At the GAM level, Tc substituting for Mn in a sheet of Mn2NiO8 (1 in 6) (remark: doubtful) shows an ionisation energy of 7.93 eV. According to HSE06 hybrid DFT, the (1 1 0) Tl2Pb2Se3 surface (C2/m) (thickness t = 4.1 Å) has an ionisation energy of 4.99 eV. According to TM, SrRuSn3 (I4mm) (remark: doubtful: it includes the strain energy of another functional's geometry) has an E_f of -0.41 eV/atom. According to r2SCAN meta-GGA, a substitutional Br impurity at the Cl site (BrCl) in La5Sn3Cl (P63/mcm) (1 out of 4) has an electronic DOS in a window of about ±0.4 eV centered on the Fermi energy of 0.750 states/eV per atom.